First-principles data

According to PBEsol on rescaled r²SCAN geometries (VASP), P vacancy at the (111) intrinsic stacking fault in InP (F4̄3m) (charge +1) (remark: not checked against measurements; the reference site may not be converged; a lower structure may be missing; uncertain by about 0.005 eV from the potential step across the fault) has a segregation energy (on the site nearest the fault plane, negative if bound, from the side of the polar fault on which the guest's energy is lower) of -0.056 eV.
According to r2SCAN meta-GGA, Zn on Re's site at the I2 stacking fault on (0001) in Re (P63/mmc) (remark: not checked against measurements; the reference site may not be converged) has a segregation energy (on the site nearest the fault plane, negative if bound) of 0.136 eV and a segregation energy (on the lowest site near the fault, negative if bound) of 0.005 eV.